H-capped Si(111) (one H per top Si) after extra H uptake of 1.7 per nm², recoil ejection of H from the surface, H recoil perpendicular to and away from the surface, outermost site, 1 H–Si surface bond, cell area 1.15 nm², 0 K by r²SCAN (remark: Bader's method divides the host's own bonds unreliably) => pre-recoil average Bader net charge of the silicon atoms bonded to it 0.61 e